Computed values

VASP (PBEsol, Makov-Payne) predicts that threefold-coordinated oxygen vacancy adjacent to Sc in HfO2 at Δμ(O) = −1 eV has a first-electron lattice relaxation energy E_rel of 1.04 eV, an optical depth of the first trapped electron of 2.15 eV and an Eb of 0.920 eV.